First-principles data

formula & space group & case & theory & remark & result \\
\hline
TiSi5C6 & R3 & In substituting for Ti, 1 in 4 & r2SCAN & - & total magnetic moment per cell 1 μ_B; maximum spin magnetic moment on a single atom 0.257 μ_B \\
cubic elemental iron & Fm-3m & substitutional vanadium, on 1 of 27 sublattice sites & TM & doubtful: the cells may be in different spin or electronic states, so their differences needn't come from the stated change & total magnetic moment per cell 29.09 μ_B \\
rhombohedral Al$_{5}$P$_{2}$As$_{2}$Sb & R3m & $\mathrm{C_{P}}$ center (site 1 of 2), on 1 of 8 sublattice sites & r2SCAN+rVV10 & doubtful: the moment doesn't fit the electron count, so bands are partly filled on this k-mesh & total magnetic moment per cell 0.556 μ_B; maximum spin magnetic moment on a single atom 0.065 μ_B \\
InAl3Te4 & P63mc & Si substituting for Al (site 2 of 3), 1 in 18 & rVV10 & doubtful & total magnetic moment per cell 0.333 μ_B; maximum spin magnetic moment on a single atom 0.047 μ_B \\
cubic YIrZn$_{4}$ & F-43m & neutral $\mathrm{V_{Ir}}$ center, 24-atom simulation cell & TM & doubtful & total magnetic moment per cell 1 μ_B \\
monoclinic titanium trisulphide & P2$_{1}$/m & $\mathrm{Bi_{Ti}}$ center, on 1 of 8 sublattice sites & r2SCAN+D3(BJ) & doubtful & total magnetic moment per cell 1 μ_B \\
Cs2SnHgBr6 & Fm-3m & neutral Sn vacancy, 40-atom cell & r2SCAN & doubtful: the moment doesn't fit the electron count, so bands are partly filled on this k-mesh & total magnetic moment per cell 1 μ_B; maximum spin magnetic moment on a single atom 0.074 μ_B \\
tetragonal IrIn$_{8}$O$_{8}$ & I4/mmm & neutral $\mathrm{C_{i}}$ center, 34-atom simulation cell & HSE06 & - & total magnetic moment per cell 0.000 μ_B; maximum spin magnetic moment on a single atom 0.000 μ_B \\
β-MgMoO4 & C2/m & In substituting for Mg (site 1 of 2), 1 in 4 & LDA & - & total magnetic moment per cell 0.926 μ_B; maximum spin magnetic moment on a single atom 0.138 μ_B \\
CaIrO3-type magnesium metagermanate & - & $\mathrm{Fe_{Ge}}$ center, on 1 of 6 sublattice sites & r2SCAN+rVV10 & - & total magnetic moment per cell 4 μ_B; maximum spin magnetic moment on a single atom 3.271 μ_B \\
Al2TeSe & P3m1 & Ge substituting for Al (site 2 of 4), 1 in 16 & r2SCAN+D3(BJ) & doubtful: the moment doesn't fit the electron count, so bands are partly filled on this k-mesh & total magnetic moment per cell 0.556 μ_B; maximum spin magnetic moment on a single atom 0.120 μ_B \\
MgCd2STe2 & Cm & Sb substituting for Cd (site 3 of 4), 1 in 12 & r2SCAN & - & total magnetic moment per cell 1 μ_B; maximum spin magnetic moment on a single atom 0.389 μ_B \\
monoclinic Rb$_{2}$Se$_{2}$O$_{7}$ & C2/c & $\mathrm{Cl_{O}}$ center (site 1 of 4), on 1 of 28 sublattice sites & PBEsol & - & total magnetic moment per cell 1 μ_B; maximum spin magnetic moment on a single atom 0.221 μ_B \\
thortveitite-type indium digermanate & C2/m & $\mathrm{Co_{In}}$ center, on 1 of 6 sublattice sites & r2SCAN & doubtful: the cell isn't fully relaxed & total magnetic moment per cell 4 μ_B; maximum spin magnetic moment on a single atom 3.069 μ_B \\
rhombohedral Rb$_{3}$LaCl$_{6}$ & R-3 & $\mathrm{Hf_{La}}$ center, on 1 of 4 sublattice sites & SOGGA & - & total magnetic moment per cell 1.003 μ_B; maximum spin magnetic moment on a single atom 0.625 μ_B \\
BaTiN2 & P4/nmm & Al substituting for Ti, 1 in 8 & r2SCAN & doubtful & total magnetic moment per cell 0.333 μ_B; maximum spin magnetic moment on a single atom 0.144 μ_B \\
tetragonal RuAl$_{2}$ & I4/mmm & $\mathrm{Pd_{Al}}$ center, 25% Pd substitution & HSE06 & doubtful & total magnetic moment per cell 0.037 μ_B; maximum spin magnetic moment on a single atom 0.036 μ_B \\
InGa3P2As2 & R3m & neutral Ga-on-P antisite (site 3 of 4), 48-atom cell & r2SCAN & doubtful: the moment doesn't fit the electron count, so bands are partly filled on this k-mesh & total magnetic moment per cell 1.749 μ_B; maximum spin magnetic moment on a single atom 0.226 μ_B \\
triclinic KAgCdSe$_{2}$ & P-1 & $\mathrm{Bi_{Se}}$ center, on 1 of 12 sublattice sites & r2SCAN & - & total magnetic moment per cell 1 μ_B; maximum spin magnetic moment on a single atom 0.274 μ_B \\
Li2US3 & C2/m & neutral Li vacancy (site 3 of 3), 36-atom cell & r2SCAN & - & total magnetic moment per cell 11 μ_B; maximum spin magnetic moment on a single atom 2.007 μ_B \\
Rb2AuBi & Cmcm & Mn substituting for Au, 1 in 8 & BEEF-vdW & - & total magnetic moment per cell 4.002 μ_B; maximum spin magnetic moment on a single atom 3.890 μ_B \\
monoclinic Mg$_{3}$Y$_{2}$Si$_{3}$N$_{8}$ & Pm & $\mathrm{Al_{Si}}$ center (site 2 of 2), on 1 of 6 sublattice sites & r2SCAN+rVV10 & - & total magnetic moment per cell 1 μ_B; maximum spin magnetic moment on a single atom 0.297 μ_B \\
H2FePO5 & C2/c & N substituting for O (next to 2 H), 5% N & r2SCAN & not the ground state; doubtful: the cell isn't fully relaxed & total magnetic moment per cell 19 μ_B; maximum spin magnetic moment on a single atom 4.071 μ_B \\
ringwoodite (dimagnesium silicate) & - & $\mathrm{Mn_{Si}}$ center, on 1 of 8 sublattice sites & r2SCAN & - & total magnetic moment per cell 3 μ_B; maximum spin magnetic moment on a single atom 2.563 μ_B \\
Cd5HgSSe5 & R3 & Sb substituting for Se (site 2 of 3), 1 in 20 & LDA & - & total magnetic moment per cell 0.941 μ_B; maximum spin magnetic moment on a single atom 0.176 μ_B \\
NaBiF6 & R-3 & neutral F vacancy, 32-atom cell & r2SCAN & - & total magnetic moment per cell 1 μ_B; maximum spin magnetic moment on a single atom 0.167 μ_B \\
LiBa2GaS4 & P21/m & As substituting for S (site 1 of 3), 1 in 16 & LDA & - & total magnetic moment per cell 0.999 μ_B; maximum spin magnetic moment on a single atom 0.308 μ_B \\
tetragonal silver aluminum ditelluride & I-42d & silver-site vanadium, on 1 of 8 sublattice sites & r2SCAN & - & total magnetic moment per cell 4 μ_B; maximum spin magnetic moment on a single atom 3.086 μ_B \\
K2CrOF5 & Cmcm & S substituting for F (site 2 of 3), 5% S & PBEsol & - & total magnetic moment per cell 5 μ_B; maximum spin magnetic moment on a single atom 2.004 μ_B \\
BaSi4O9 & P-6c2 & Nb substituting for Si (6-fold site), 1 in 8 & PBEsol & - & total magnetic moment per cell 1 μ_B; maximum spin magnetic moment on a single atom 0.546 μ_B \\
Sr3BeN2O & P4/mmm & Ga substituting for Be, 1 in 4 & WC & doubtful & total magnetic moment per cell 0.333 μ_B; maximum spin magnetic moment on a single atom 0.015 μ_B \\
orthorhombic tantalum(V) oxide & Pmmn & $\mathrm{Sn_{Ta}}$ center, 12.5% Sn substitution & r2SCAN & doubtful: the moment doesn't fit the electron count, so bands are partly filled on this k-mesh & total magnetic moment per cell 0.750 μ_B; maximum spin magnetic moment on a single atom 0.102 μ_B \\